First-principles data

We ran r2SCAN meta-GGA on rhombohedral lithium zirconium oxide (Li8ZrO6) (space group R-3) and found that its size of the O NMR quadrupolar coupling CQ is 0.783 MHz and its frequency of the uppermost O NQR line is 0.220 MHz. We ran r2SCAN meta-GGA on orthorhombic molybdenum nickel boride (MoNiB) (space group Pnma) and found that its size of the Ni NMR quadrupolar coupling CQ is 9.91 MHz, its frequency of the uppermost Ni NQR line is 5.06 MHz, its EFG Vzz (B) is 0.31 ×10²¹ V/m², its EFG asymmetry (B) is 0.46, its size of the B NMR quadrupolar coupling CQ is 0.304 MHz and its frequency of the uppermost B NQR line is 0.157 MHz. When trigonal RuNiSbO6 (space group P-31c) is calculated with r2SCAN+U, the size of the Ru NMR quadrupolar coupling CQ is 22.0 MHz, the frequency of the uppermost Ru NQR line is 6.59 MHz, the EFG Vzz (Sb) is 5.52 ×10²¹ V/m², the EFG asymmetry (Sb) is 0.24, the size of the Sb NMR quadrupolar coupling CQ is 72.5 MHz and the frequency of the uppermost Sb NQR line is 21.5 MHz. We ran r2SCAN+rVV10 on K2Hg3Ge2S8 (space group C2) and found that its size of the Ge NMR quadrupolar coupling CQ is 17.2 MHz and its frequency of the uppermost Ge NQR line is 2.68 MHz. We ran r2SCAN+rVV10 on rhombohedral SrK2GeCl6 (space group R3) and found that its size of the Ge NMR quadrupolar coupling CQ is 0.999 MHz and its frequency of the uppermost Ge NQR line is 0.166 MHz. We ran r2SCAN+rVV10 on monoclinic PtTa2Se4S2 (space group C2/m) and found that its size of the S NMR quadrupolar coupling CQ is 3.06 MHz and its frequency of the uppermost S NQR line is 1.67 MHz. When rhombohedral lithium rhenium oxide (Li2ReO3) (space group R-3c) is calculated with r2SCAN meta-GGA, the size of the Re NMR quadrupolar coupling CQ is 353 MHz, the frequency of the uppermost Re NQR line is 106 MHz, the EFG Vzz (O) is 6.94 ×10²¹ V/m², the EFG asymmetry (O) is 0.05, the size of the O NMR quadrupolar coupling CQ is 4.30 MHz and the frequency of the uppermost O NQR line is 1.29 MHz. When tetragonal AlCuOTe (space group P4/nmm) is calculated with r2SCAN meta-GGA, the size of the Al NMR quadrupolar coupling CQ is 2.35 MHz, the frequency of the uppermost Al NQR line is 0.706 MHz, the EFG Vzz (O) is -1.42 ×10²¹ V/m², the EFG asymmetry (O) is 0.00, the size of the O NMR quadrupolar coupling CQ is 0.877 MHz and the frequency of the uppermost O NQR line is 0.263 MHz. When tetragonal ordered CoGa0.5Al0.5 (space group P4/mmm) is calculated with r2SCAN meta-GGA, the size of the Ga NMR quadrupolar coupling CQ is 2.68 MHz, the frequency of the uppermost Ga NQR line is 1.34 MHz, the EFG Vzz (Al) is -0.66 ×10²¹ V/m², the EFG asymmetry (Al) is 0.00, the size of the Al NMR quadrupolar coupling CQ is 2.34 MHz and the frequency of the uppermost Al NQR line is 0.701 MHz. We ran r2SCAN meta-GGA on Mg4Ir2InGe (space group P-6m2) and found that its size of the Ge NMR quadrupolar coupling CQ is 78.5 MHz and its frequency of the uppermost Ge NQR line is 13.1 MHz. We ran r2SCAN meta-GGA on monoclinic lithium gadolinium iridium oxide (LiGd2IrO6) (space group P21/c) and found that its size of the Gd NMR quadrupolar coupling CQ is 434 MHz and its frequency of the uppermost Gd NQR line is 224 MHz. When KCuNpCl6 (space group P-31c) is calculated with r2SCAN+U+rVV10, the size of the Cu NMR quadrupolar coupling CQ is 1.98 MHz, the frequency of the uppermost Cu NQR line is 0.989 MHz, the EFG Vzz (Cl) is -4.94 ×10²¹ V/m², the EFG asymmetry (Cl) is 0.30, the size of the Cl NMR quadrupolar coupling CQ is 9.77 MHz and the frequency of the uppermost Cl NQR line is 4.96 MHz.